First-principles data

Crystal & Symmetry & Method & Remark & Result \\
\hline
orthorhombic NiB$_{2}$ & Pmmn & DFT (PBEsol) & - & theoretical density 5.708 g cm⁻³; mean distance to the closest neighbouring atom 1.844 angstrom; lattice parameter a 2.640 angstrom; b-axis length 4.725 angstrom; c-axis lattice parameter 3.746 angstrom; average of the 8 shortest interatomic distances from the Ni site 2.097 angstrom \\
trigonal SnVSe$_{2}$Te$_{2}$ & P3m1 & HSE06 hybrid DFT & - & theoretical band gap 0.00 eV \\
monoclinic Sn$_{2}$Pb$_{3}$S$_{2}$Te$_{3}$ & Cm & HSE06 hybrid DFT & doubtful: it includes the strain energy of another functional's geometry & formation energy -0.39 eV atom⁻¹ \\
tetragonal Co$_{5}$Ni & P4/mmm & DFT (PBEsol) & - & frequency of the lowest Γ-point optical mode (negative values denote imaginary frequencies) 120.7 cm⁻¹ \\
trigonal Sc$_{2}$O$_{2}$S & P-3m1 & N12 & - & directional harmonic mean hole mass ⟨1/m$_{h}$*⟩⁻¹ 0.713 m0; VRH shear modulus G 77.30 GPa; E$_{VRH}$ 198.0 GPa; elastic stiffness coefficient c$_{11}$ 247.2 GPa; elastic stiffness coefficient c$_{12}$ 108.4 GPa \\
monoclinic Li$_{3}$POSe$_{3}$ & Cm & DFT (PBEsol) & - & directional harmonic mean hole mass ⟨1/m$_{h}$*⟩⁻¹ 0.991 m0; VRH shear modulus G 13.40 GPa; E$_{VRH}$ 34.88 GPa; Voigt-Reuss-Hill Poisson ratio ν$_{VRH}$ 0.302; longitudinal wave velocity of the polycrystalline aggregate 3.766 km/s \\
trigonal Ti$_{2}$TaS$_{5}$Se & P3m1 & rVV10 & without LO-TO splitting & ω$_{max}$(Γ) 372 cm⁻¹ \\
rhombohedral ZnSe$_{2}$C$_{2}$O$_{6}$F$_{6}$ & R-3 & r2SCAN+D4 & doubtful: it includes the strain energy of another functional's geometry & formation energy -1.21 eV atom⁻¹ \\